At the RPBE level, O on an interstitial site of the asymmetric 48.9° Σ51 grain boundary (1 -4 0)/(-10 -2 7) in bcc Mo (121 sites prescreened with a machine-learned potential, this one at rank 49 from the most stable, 0.81 solute atoms per square nanometre) (remark: not checked against measurements) shows an energy of segregation from the most favorable bulk Mo site (negative for exothermic segregation) of -1.78 eV.